Calculated properties

| Crystal | Symmetry | System | experimental value | Functional | Computed band gap [eV] |
|---|---|---|---|---|---|
| P8Se11S | P1 | - | - | LDA | 1.7 |
| AgAcSeO6 | P312 | - | - | LAK | 0.0 |
| CaSb4 | P21/c | - | - | HSE03 | 0.5 |
| Al8P7As | Fmm2 | - | - | HSE06 | 2.2 |
| Rb2ZnH4 | I4/mmm | - | - | PBEsol | 1.4 |
| Cd3HgTe4 | Pmm2 | - | Cd0.75Hg0.25Te (alloy, F-43m): optical gap = 1.15 eV (film, electrodeposited as x = 0.72, annealed at 300 C with Hg loss, optical absorption) | HSE06 | 1.1 |
| Ag2KPCl6 | R3 | - | - | HSE06 | 4.0 |
| AlInSb2 | P3m1 | - | - | HSE06@PBE | 0.9 |
| V4N | Pm-3m | under biaxial strain of -1% in the (110) plane | - | HSE06 | 0.0 |
| Mn5In | Cmmm | - | - | vdW-DF-C09 | 0.0 |
| C10H6Cl2N2S2 | P-1 | - | - | DD-r²SCANH | 4.8 |
| ZrS2 (zirconium(IV) sulfide) | Fd-3m | - | ZrS2 (phase not stated): band gap = 1.68 eV (single crystal, 298 K, indirect, E perpendicular to c, optical transmission) | MS-PBEl | 0.8 |